ZrV6Sn4 [#12], neutral vanadium-on-Sn antisite (10-fold site), periodic cell with 33 atoms by r2SCAN -> electronic DOS in a window of about ±0.4 eV centered on the Fermi energy 0.678 states/eV per atom
InGa3P2As2 [Amm2], neutral Ga vacancy (site 1 of 2), 32-atom cell, from the pure elements by HSE06 (remark: doubtful: it includes the strain energy of another functional's geometry) -> E_f 4.54 eV
Ti4GaN2 [#63], substitutional Cd on the Ga site, substituted fraction x = 1/6 by HSE06 -> electronic DOS in a window of about ±0.4 eV centered on the Fermi energy 0.334 states/eV per atom
Y4Zn3Al [R-3m], (10-10) surface, 7.2 Å film by r2SCAN -> E_vac − EF 3.34 eV